CdGa4Bi4S (Cm), neutral vacancy on the bismuth sublattice (site 4 of 4), 30-site supercell, all Δμ = 0 relative to the elemental phases
functional: PBEsol
remark: doubtful
defect formation energy: 2.0 eV

Fe3PtNi8 (P2/m), neutral platinum-on-nickel antisite defect (site 5 of 5), 24-site supercell, all Δμ = 0 relative to the elemental phases
functional: PBEsol
defect formation energy: 0.1 eV

SrCu2SnSb2 (P-3m1), neutral Sb vacancy, 24-atom cell, from the pure elements
functional: PET-OMAD-S (machine-learned potential)
defect formation energy: 1.9 eV

Hf5Ga2C3 (C2/m), neutral vacancy on the carbon sublattice (site 1 of 2), 30-site supercell, all Δμ = 0 relative to the elemental phases
functional: r²SCAN+D3(BJ)
remark: doubtful: it includes the strain energy of another functional's geometry
defect formation energy: 3.7 eV

Ti4InSnC2 (P-6m2), neutral vacancy on the tin sublattice, 32-site supercell, all Δμ = 0 relative to the elemental phases
functional: OFR2
remark: doubtful: it includes the strain energy of another functional's geometry
defect formation energy: 1.9 eV

lanthanum yttrium oxide (P-6m2), neutral yttrium-on-lanthanum antisite defect, 45-site supercell, all Δμ = 0 relative to the elemental phases
functional: OFR2
remark: doubtful: it includes the strain energy of another functional's geometry
defect formation energy: -0.2 eV

Ag2In (Pnma), neutral carbon at an interstitial site, supercell of 24 atoms, under silver-rich conditions
functional: PET-OMat-S (machine-learned potential)
defect formation energy: 3.5 eV

SnSiO3 (R-3), neutral oxygen interstitial, 30-site supercell, all Δμ = 0 relative to the elemental phases
functional: r²SCAN+rVV10
remark: doubtful: it includes the strain energy of another functional's geometry
defect formation energy: -1.0 eV

Hf3Pd4 (R-3), neutral oxygen at an interstitial site, supercell of 28 atoms, under hafnium-rich conditions
functional: rev-vdW-DF2
remark: doubtful: it includes the strain energy of another functional's geometry
defect formation energy: -3.5 eV

Chevrel-phase NaMo6Se8, neutral vacancy on the selenium sublattice (next to 4 Mo), 30-site supercell, all Δμ = 0 relative to the elemental phases
functional: r²SCAN+D3(BJ)-ATM
remark: doubtful: it includes the strain energy of another functional's geometry
defect formation energy: 3.1 eV

HfCo2Ga (Fm-3m), neutral hafnium-on-gallium antisite defect, 32-site supercell, all Δμ = 0 relative to the elemental phases
functional: LDA
remark: doubtful
defect formation energy: 1.1 eV

PtAu4Ag (Cmmm), neutral vacancy on the platinum sublattice, 36-site supercell, all Δμ = 0 relative to the elemental phases
functional: r²SCAN+SOC
remark: doubtful: it includes the strain energy of another functional's geometry
defect formation energy: 0.5 eV

NbRuGe (P-6m2), neutral vacancy on the ruthenium sublattice, 36-site supercell, all Δμ = 0 relative to the elemental phases
functional: vdW-DF3-opt2
remark: doubtful: it includes the strain energy of another functional's geometry
defect formation energy: 2.3 eV

Cr3Ni5 (Cmmm), neutral vacancy on the nickel sublattice (site 1 of 3), supercell of 32 atoms, under nickel-rich conditions
functional: r²SCAN+rVV10
remark: doubtful
defect formation energy: 3.1 eV

Y8Ge5S (I-4), neutral vacancy on the yttrium sublattice (3-fold site), 28-site supercell, all Δμ = 0 relative to the elemental phases
functional: r2SCAN
defect formation energy: 1.7 eV

TiHf2NbO8 (P1), neutral vacancy on the hafnium sublattice (site 2 of 2), 36-site supercell, all Δμ = 0 relative to the elemental phases
functional: MACE-MPA-0 (machine-learned potential)
defect formation energy: 6.7 eV

Ta2CrRu (Fm-3m), neutral vacancy on the ruthenium sublattice, 32-site supercell, all Δμ = 0 relative to the elemental phases
functional: LDA
defect formation energy: 2.8 eV

PbHgZn2Te4 (Pmm2), neutral Te vacancy (next to 2 Hg and 2 Zn), 32-atom cell, from the pure elements
functional: HSE06
defect formation energy: 2.1 eV

Zr3NO (R-3), neutral N vacancy, 30-atom cell, from the pure elements
functional: PBEsol
defect formation energy: 3.8 eV

Ag2GaSnSe4 (I-4), neutral vacancy on the silver sublattice (site 2 of 2), 40-site supercell, all Δμ = 0 relative to the elemental phases
functional: TM
remark: doubtful: it includes the strain energy of another functional's geometry
defect formation energy: -0.7 eV

Zr5Pb3 (P63/mcm), neutral vacancy on the lead sublattice, supercell of 32 atoms, under lead-rich conditions
functional: PBEsol
defect formation energy: 3.3 eV

ScIn2AlN4 (P2/m), neutral vacancy on the indium sublattice (site 1 of 2), 32-site supercell, all Δμ = 0 relative to the elemental phases
functional: LDA
remark: doubtful: it includes the strain energy of another functional's geometry
defect formation energy: 3.3 eV

Li3MgAl4 (P-4m2), neutral aluminum-on-lithium antisite defect (next to 8 Al, 2 Li and 2 Mg), 32-site supercell, all Δμ = 0 relative to the elemental phases
functional: r2SCAN
defect formation energy: 1.0 eV

Y2Pt4CuGe3 (P-4m2), neutral vacancy on the platinum sublattice (site 2 of 3), 30-site supercell, all Δμ = 0 relative to the elemental phases
functional: SG4
remark: doubtful: it includes the strain energy of another functional's geometry
defect formation energy: 1.3 eV